Simulation summary

crystal, symmetry, case, method, remark, ΔEB(Ni 2p) relative to Ni_i (q = 0) [eV], initial-state contribution to the Ni 2p core-level shift relative to interstitial Ni in charge state 0 [eV], final-state contribution to the Ni 2p core-level shift relative to interstitial Ni in charge state 0 [eV]
diamond cubic Si, Fd-3m, "Ga on Si's site next to interstitial Ni, charge -1, atom: Ni with 6 Si at 2.30 to 2.38 Å, part of the defect", r²SCAN ΔSCF, "such values missed their lab check, which had only other elements; one k-point can split like atoms by about 0.3 eV", -0.40, -0.34, -0.06